RPBE//r²SCAN+rVV10 gives a neutral Zn atom on In's site in In-adatom-stabilized clean InN(0001)-(2×2) surface (surface cell area 1.30 nm²) (remark: r2SCAN+rVV10 missed its lab check; its electronic state is in doubt; the polar slab has an unscreened field; the reference's carrier lies at the surface, so it depends on that one's depth) a threefold-site surface segregation energy relative to the fifth atomic layer (negative if favorable) of -0.85 eV and an E_seg (atomic layer 5 → 3, negative if favorable) of -0.28 eV.